DFT-HSE06 run on Ag4 Br1 Cl3 (I-42m), +1.5% uniaxial strain along [001], other dimensions held finished: calculated band gap Eg = 2.65 eV